Calculated properties

## Si1 Te3 in P4_1
r²SCAN+rVV10 results
ΔHf: -0.07 eV per atom

## O6 Se2 V1 in P4cc
r²SCAN+U+rVV10 results
ΔHf: -1.38 eV per atom

## Ag1 O6 P1 Sc2 in Pna2_1
r²SCAN+rVV10 results
ΔHf: -2.87 eV per atom

## NiAs-type AlAs, treated as non-magnetic
r²SCAN+rVV10 results
ΔHf: -0.32 eV per atom
experimental value: AlAs (zincblende, F-43m): formation enthalpy -116.3 kJ/mol, or -0.6027 eV/atom (300 K)

## ordered MnGa0.5Al0.5 in I4/mmm
r2SCAN results
ΔHf: -0.28 eV per atom

## gamma′-TaCo3
r2SCAN results
ΔHf: -0.08 eV per atom

## CaNi2SiH in Cmcm
r2SCAN results
ΔHf: -0.59 eV per atom

## Nb2 O5 Sn1 in P2_1/c
r²SCAN+rVV10 results
ΔHf: -2.48 eV per atom

## Nb1 Pd3 Te3 in P2_1/m
r²SCAN+rVV10 results
ΔHf: -0.39 eV per atom

## Ba2PtSn in Cmcm
r2SCAN results
ΔHf: -0.76 eV per atom

## Ru2 S5 Sr1 in Pca2_1
r2SCAN results
ΔHf: -0.98 eV per atom

## Al1 Ga2 Ho4 Si2 in C2/m
r2SCAN results
ΔHf: -0.79 eV per atom

## P2 Pt1 Ti3 in Cmcm
r²SCAN+rVV10 results
ΔHf: -1.15 eV per atom

## Na2 Se3 Sn2 in Cc
rev-vdW-DF2 results
ΔHf: -0.71 eV per atom

## As2 Be1 Ni2 in R3m, treated as non-magnetic
r²SCAN+rVV10 results
ΔHf: -0.27 eV per atom

## Co3 Cu2 Pr1 in P6/mmm
r2SCAN results
ΔHf: -0.04 eV per atom